InV2O6 [C2/m], (201) surface by r²SCAN+rVV10 → surface energy 0.99 J/m²
Na2MgCrF7 [Imma], (001) surface by r²SCAN+U → surface energy 0.78 J/m²
(100)-oriented CsGaP surface [C2/m] by r²SCAN+rVV10 → surface energy 0.18 J/m²
(0001)-oriented V3GaC2 surface [P6_3/mmc] by GGA-PBEsol → surface energy 2.48 J/m²
(103)-oriented Rb2AgIn7 surface [P-4m2] by r²SCAN → surface energy 0.45 J/m²
(041)-oriented KZnScTe3 surface [Cmcm] by r²SCAN (remark: perhaps lowered by a distortion) → surface energy 0.30 J/m²
(10-11)-oriented Li3LaPt2 surface [P6/mmm] by r²SCAN → surface energy 0.87 J/m²
BaPb(BO3)2 [R-3], (10-17) surface by r²SCAN → surface energy 0.76 J/m²
(10-10)-oriented TlNi3S3 surface [P6_3/m], no spin by r²SCAN → surface energy 0.16 J/m²
Cu2SeCl [I-42d], (213) surface by r²SCAN+rVV10 → surface energy 0.41 J/m²
(111)-oriented Ti2SiAs3 surface [P-4m2] by r²SCAN → surface energy 1.11 J/m²
(110)-oriented MnIrO4 surface [I4_1md] by r²SCAN → surface energy 1.83 J/m²
(11-21)-oriented CeNiAl surface [P-62m], no spin by r²SCAN → surface energy 1.40 J/m²
YbAu3 [Pmmn], (001) surface by r²SCAN+rVV10 → surface energy 1.12 J/m²
(310)-oriented Rb2Te3 surface [Pnma] by r²SCAN+rVV10 → surface energy 0.30 J/m²
(001)-oriented VWO4 surface [Pbcn] by r²SCAN → surface energy 1.09 J/m²
(010)-oriented SrAlSiN3 surface [Cc] by r²SCAN → surface energy 1.49 J/m²
(13-1)-oriented LaLu15O16Se8 surface [Cm] by r²SCAN → surface energy 0.87 J/m²
(110)-oriented Zr2V3Si4 surface [P2_1/c] by r²SCAN → surface energy 2.34 J/m²
(331)-oriented Sc2OsIr surface [Fm-3m] by r²SCAN → surface energy 2.44 J/m²
(001)-oriented U2CoAl4Ge2 surface [I4/mmm] by r²SCAN → surface energy 1.12 J/m²
(11-1)-oriented Bi12In3TiO28 surface [P1] by r²SCAN → surface energy 0.63 J/m²
(10-10)-oriented La3Ga5ZrO14 surface [P321] by r²SCAN → surface energy 1.56 J/m²
(01-12)-oriented BiCuTe2 surface [P3m1] by r²SCAN+rVV10 → surface energy 0.39 J/m²